Simulation summary

Q: What does r²SCAN give for G-phase Ni<sub>16</sub>Ti<sub>6</sub>Ge<sub>7</sub>?
A: The DOS(E<sub>F</sub>) is 0.59 per eV per atom.

Task: estimate the r²SCAN result for AuCuNbTi in P4mm.
Answer: DOS(E<sub>F</sub>) 0.59 per eV per atom

Task: estimate the r²SCAN result for TiNb3V8 in P3m1.
Answer: DOS(E<sub>F</sub>) 1.22 per eV per atom

Q: What does r²SCAN give for Y<sub>5</sub>Ge<sub>3</sub>O in P6<sub>3</sub>/mcm?
A: The DOS(E<sub>F</sub>) is 0.34 per eV per atom.

Task: estimate the r²SCAN result for AlRh<sub>2</sub>Ca in P4/mmm.
Answer: DOS(E<sub>F</sub>) 0.37 per eV per atom

Q: What does r2SCAN+rVV10 give for SnIn<sub>3</sub>S<sub>6</sub> in P2<sub>1</sub>/m?
A: The DOS(E<sub>F</sub>) is 0.088 per eV per atom.

Q: What does r²SCAN give for AuPt<sub>2</sub>Sc<sub>5</sub> in Pbam?
A: The DOS(E<sub>F</sub>) is 0.98 per eV per atom.

Q: What does r²SCAN give for Li2Ca in Fd-3m?
A: The DOS(E<sub>F</sub>) is 0.72 per eV per atom.

Q: What does r²SCAN give for Ru<sub>2</sub>SiB<sub>2</sub> in I4/mmm?
A: The DOS(E<sub>F</sub>) is 0.17 per eV per atom.

Q: What does r²SCAN give for Au<sub>3</sub>Ag<sub>4</sub>Ge in Immm?
A: The DOS(E<sub>F</sub>) is 0.30 per eV per atom.

Task: estimate the r²SCAN result for YIr2Ge2 in P4/nmm.
Answer: DOS(E<sub>F</sub>) 0.45 per eV per atom

Q: What does r²SCAN give for Mn<sub>2</sub>MgB<sub>6</sub> in Immm?
A: The DOS(E<sub>F</sub>) is 0.29 per eV per atom.

Task: estimate the r²SCAN result for La<sub>8</sub>Si<sub>5</sub>Bi in I-4.
Answer: DOS(E<sub>F</sub>) 0.62 per eV per atom

Task: estimate the r²SCAN result for Cr<sub>4</sub>WHf in F-43m.
Answer: DOS(E<sub>F</sub>) 0.80 per eV per atom

Task: estimate the r²SCAN result for MgZn2-type Mg<sub>2</sub>Yb.
Answer: DOS(E<sub>F</sub>) 0.93 per eV per atom

Q: What does r²SCAN give for ZnAgScY in F-43m?
A: The DOS(E<sub>F</sub>) is 0.76 per eV per atom.

Task: estimate the r²SCAN result for La6Fe13Sn in I4/mcm.
Answer: DOS(E<sub>F</sub>) 0.78 per eV per atom

Task: estimate the r²SCAN result for Bi<sub>2</sub>VHf<sub>4</sub> in I4/mcm.
Answer: DOS(E<sub>F</sub>) 0.73 per eV per atom

Q: What does r²SCAN give for NbZr<sub>2</sub> in C2/m?
A: The DOS(E<sub>F</sub>) is 1.26 per eV per atom.

Q: What does r²SCAN give for Rh<sub>6</sub>CaSiAs<sub>3</sub> in P-6m2?
A: The DOS(E<sub>F</sub>) is 0.43 per eV per atom.

Q: What does r²SCAN give for Sc<sub>8</sub>Sb in I4/mmm?
A: The DOS(E<sub>F</sub>) is 1.13 per eV per atom.

Q: What does r²SCAN give for SnPd<sub>5</sub>Hf in P4/mmm?
A: The DOS(E<sub>F</sub>) is 0.20 per eV per atom.

Q: What does r²SCAN give for Y6Fe2Cu in Immm?
A: The DOS(E<sub>F</sub>) is 0.99 per eV per atom.

Task: estimate the r²SCAN result for Sc6Rh2Al in Immm.
Answer: DOS(E<sub>F</sub>) 0.95 per eV per atom